Computed values

With r2SCAN+rVV10//rev-vdW-DF2, we obtain for the RuCl2* + H* -> RuCl* + HCl* step on the Al-terminated RuAl(100) slab (remark: this method puts whole depositions too far uphill) a reaction energy with each species adsorbed separately of 1.38 eV.